Simulation summary

Ta2O5 with an amorphous structure, reaction Ta-O + HBr → Ta-Br + H-O of one molecule with one Ta-O bond, at one 1.9 Å bond picked for a low transition state and for a low product, with the attacked Ta bonded to 5 O, and the leaving O to 2 Ta at an angle of 147° to the bond, in the product by r2SCAN+rVV10 (remark: a learned potential made the glass; other bonds change too; the attacked bond doesn't fully break) => QTAIM charge of the attacked Ta center 2.91 e, QTAIM charge of the leaving O atom -1.31 e, Bader charge on the Br atom of the molecule -0.57 e, q_Bader(transferred H) 0.66 e